Calculated properties

| Compound | Space group | System | Theory | Remark | Workfunction [eV] |
|---|---|---|---|---|---|
| Co<sub>2</sub>NiSi<sub>6</sub>(100) surface | I4/mmm | 5.6 Å thick | DFT (PBEsol) | - | 4.83 |
| NiSb2 | Pnnm | (010) surface, 15.9 Å film | DFT (PBE) | - | 4.43 |
| 1T-titanium diselenide | P-3m1 | two-dimensional (2D) nanosheet, 3-layer-thick film | PBE+D3(BJ) | - | 5.34 |
| Hf<sub>3</sub>S<sub>3</sub>Te<sub>2</sub>Se | P31m | two-dimensional (2D) nanosheet, 2-layer-thick film | DFT-LDA | doubtful | 5.03 |
| La<sub>2</sub>Co<sub>3</sub>(110) surface | Cmce | 6.4 Å thick | DFT (PBEsol) | - | 3.10 |
| D019 MoCo<sub>3</sub>(10-10) surface | - | 4.4 Å thick | r²SCAN+rVV10 | doubtful | 4.71 |
| WVO<sub>4</sub>(010) surface | Cmmm | 10.3 Å thick | DFT (PBE) | - | 4.89 |
| Ni<sub>2</sub>CuSn(001) surface | Cmcm | 6.5 Å thick | DFT-LDA | - | 4.88 |